* orthorhombic K2SnI4 [Cmmm]: r2SCAN+rVV10 hole effective mass along the c axis 1.0 mₑ, b-axis hole mass mh,b 4.6 mₑ, mh* along a 7.0 mₑ
* AgBSe2 [I-42d]: r2SCAN m* of holes parallel to the (001) plane 0.69 mₑ, hole effective mass along the c axis 0.90 mₑ
* KMnGeF5 [C2/c]: r2SCAN+U hole mass 5° off [101] 4.0 mₑ, b-axis hole mass mh,b 13 mₑ, hole mass 5° off [10−1] 17 mₑ
* orthorhombic K2PtTe2 [Immm]: r2SCAN+rVV10 hole effective mass along the c axis 0.79 mₑ, mh* along a 0.91 mₑ, b-axis hole mass mh,b 0.91 mₑ
* orthorhombic Li4I3Br [Pmn2_1]: r2SCAN+rVV10 mh* along a 2.2 mₑ, hole effective mass along the c axis 2.8 mₑ, b-axis hole mass mh,b 4.5 mₑ
* Fr5AgPoO2 [P4/mmm]: r2SCAN+rVV10 m* of holes parallel to the (001) plane 1.2 mₑ, hole effective mass along the c axis 47 mₑ
* monoclinic Sr2LaSbO6 [P2_1/c]: r2SCAN hole effective mass at 12° from the c* axis 2.6 mₑ, b-axis hole mass mh,b 6.0 mₑ, valence-band hole effective mass at an angle of 12° to a 8.1 mₑ
* Cs3Tl3PbBr8 [R-3m]: r2SCAN+rVV10 m* of holes parallel to the (001) plane 2.1 mₑ, hole effective mass along the c axis 3.4 mₑ
* trigonal Li6HfTi2N6 [P-3]: r2SCAN m* of holes parallel to the (001) plane 0.50 mₑ, hole effective mass along the c axis 6.1 mₑ
* C14H11CsO4 [C2/c]: r2SCAN+rVV10 m* of holes at 10° from the c-axis 4.5 mₑ, b-axis hole mass mh,b 4.6 mₑ, effective hole mass along a direction tilted 10° from the normal to the b–c plane 18 mₑ
* orthorhombic K2BC3N3 [Fdd2]: r2SCAN mh* along a 4.0 mₑ, b-axis hole mass mh,b 4.7 mₑ, hole effective mass along the c axis 8.4 mₑ
* monoclinic C4H12AgCsN2O8S4 [C2/c]: r2SCAN+rVV10 b-axis hole mass mh,b 8.0 mₑ, mh* along a 47 mₑ
* NaLi6SbO6 [R-3m]: r2SCAN m* of holes parallel to the (001) plane 1.4 mₑ, hole effective mass along the c axis 4.9 mₑ
* BaZnOS [Cmcm]: r2SCAN hole effective mass along the c axis 0.43 mₑ, b-axis hole mass mh,b 1.5 mₑ, mh* along a 2.2 mₑ
* Ni2NbBO6 [Pnma]: r2SCAN+U hole effective mass along the c axis 3.2 mₑ, mh* along a 3.6 mₑ, b-axis hole mass mh,b 16 mₑ
* orthorhombic KAgThS3 [Cmcm]: r2SCAN+rVV10 mh* along a 1.9 mₑ, b-axis hole mass mh,b 2.8 mₑ, hole effective mass along the c axis 3.0 mₑ
* Ga2S3 [P6122]: r2SCAN m* of holes parallel to the (001) plane 3.1 mₑ, hole effective mass along the c axis 0.54 mₑ
* monoclinic Rb2CaCeSe4 [P2/m]: r2SCAN+rVV10 hole mass 20° off [101] 0.85 mₑ, b-axis hole mass mh,b 1.4 mₑ, hole mass 13° off [10−1] 2.8 mₑ
* monoclinic C3H9Br2N [P2_1/c]: r2SCAN+rVV10 hole mass 23° off [101] 4.1 mₑ, b-axis hole mass mh,b 11 mₑ, hole mass 27° off [10−1] 36 mₑ
* monoclinic Rb2Cu2CdCl6 [C2/m]: r2SCAN+rVV10 b-axis hole mass mh,b 1.2 mₑ, hole mass 8° off [10−1] 4.6 mₑ, hole mass 26° off [101] 18 mₑ
* K2PdPo2 [Immm]: r2SCAN+rVV10 b-axis hole mass mh,b 0.15 mₑ, mh* along a 1.2 mₑ, hole effective mass along the c axis 14 mₑ
* trigonal In2GeF6 [P-3m1]: r2SCAN m* of holes parallel to the (001) plane 2.4 mₑ, hole effective mass along the c axis 9.7 mₑ
* monoclinic C11H13NO3 [P2_1]: r2SCAN+rVV10 effective hole mass along a direction tilted 4° from the normal to the b–c plane 4.8 mₑ, b-axis hole mass mh,b 5.5 mₑ, m* of holes at 4° from the c-axis 26 mₑ
* monoclinic Be2Si2AsP3 [C2]: r2SCAN valence-band hole effective mass at an angle of 19° to a 0.34 mₑ, b-axis hole mass mh,b 0.41 mₑ, hole effective mass at 19° from the c* axis 0.51 mₑ